Simulation summary

PtRuO4 (P21/c); DFT-r2SCAN; sizes of spin moments (with spin-orbit coupling, Ru) 0.90 μB
CeRhPb (P-62m); DFT-r2SCAN; sizes of spin moments (with spin-orbit coupling, Ce) 0.77 μB
BaCrIO6 (P312); DFT-r2SCAN; sizes of spin moments (with spin-orbit coupling, Cr) 2.37 μB
Na3ThTi2Te6 (C2/m); r2SCAN+rVV10; sizes of spin moments (with spin-orbit coupling, Ti) 1.25 μB; net spin moment (with spin-orbit coupling) 3.00 μB per formula unit
Rb2TaCl4F2 (C2/m); r2SCAN+rVV10; sizes of spin moments (with spin-orbit coupling, Ta) 0.33 μB
FeSbF4 (C2/m); r2SCAN+U; sizes of spin moments (with spin-orbit coupling, Fe) 3.34 μB
MgNiNpO6 (C2/c); r2SCAN+U; sizes of spin moments (with spin-orbit coupling, Ni) 0.98 μB
GaCr4Te8 (F-43m); r2SCAN+rVV10; sizes of spin moments (with spin-orbit coupling, Cr) 3.10 μB; sizes of spin moments (with spin-orbit coupling, Te) 0.16 μB; net spin moment (with spin-orbit coupling) 11.36 μB per formula unit